Computed values

Crystal	Symmetry	Method	Near-Fermi-level density of states (DOS, window half-width ≈ 0.2 eV) [states/eV per atom]	Average Fermi velocity [10⁵ m/s]
Mo2N	R-3m, #166	PBE+D3(BJ)	0.571	4.086